Calculated properties

At the HSE06 level, the (001) surface of LaIn3Bi2 (space group C2/c) (9.2 Å film) shows a density of states within about 0.2 eV of the Fermi level of 0.287 states/eV per atom.
At the PBEsol level, the neutral V(Mn) defect (next to 4 Co and 8 Ni) in tetragonal CoMn₂Ni₅ (space group P4/mmm, No. 123) (32 atoms/cell) shows a density of states within about 0.4 eV of the Fermi level of 1.322 states/eV per atom, a spin polarisation near the Fermi level of 4.22 %, a net spin moment of the cell of 35.32 μB and a largest spin moment on one atom of 3.054 μB.
At the SG4 level, a (101)-oriented surface of tetragonal Ge₂Hf₂Ti (space group P4/mbm, No. 127) (9.8 Å thick) shows a density of states within about 0.2 eV of the Fermi level of 0.986 states/eV per atom.
At the LDA level, the (110) surface of Mn3Pt2Ni5 (space group Pmmm) (6.3 Å film) shows a work function of 5.02 eV.
According to HSE06, orthorhombic InNi₃RuSi₇ (space group Amm2, No. 38) (intermediate pair configuration) has a density of states within about 0.4 eV of the Fermi level of 0.209 states/eV per atom.
At the HSE06 level, the neutral Vac(V) defect (site 2 of 5) in monoclinic FeV₁₁ (space group C2/m, No. 12) (24 atoms/cell) shows a density of states within about 0.4 eV of the Fermi level of 0.939 states/eV per atom.
At the MACE-MPA-0 (machine-learned potential) level, a (100)-oriented surface of monoclinic HfN₄Sc₅ (space group C2/m, No. 12) (20.2 Å thick) shows a surface energy of 1.11 J/m².
According to r²SCAN, the (001) surface of FeCoNi3 (space group Cmcm) (3.5 Å film) has a surface energy of 2.53 J/m².
According to rVV10, Na substituting for Ti in 1T-TiS2 (space group P-3m1) (1 in 9) has a density of states within about 0.4 eV of the Fermi level of 0.385 states/eV per atom.
At the HSE06 level, a (112̄0)-oriented surface of rhombohedral Bi₂HgSn (space group R3̄m, No. 166) (6.6 Å thick) (remark: doubtful) shows a density of states within about 0.2 eV of the Fermi level of 0.342 states/eV per atom.
At the PBEsol level, the Ni(Au) defect (next to 10 Ag and 2 Au) in triclinic Ag₇Au₃ (space group P1̄, No. 2) (site fraction 1/9) shows a substitution energy of 0.84 eV.
At the r2SCAN+rVV10+SOC level, a (110)-oriented surface of tetragonal CdPb₄S₅ (space group I4, No. 79) (6.5 Å thick) shows an ionization energy of 4.94 eV.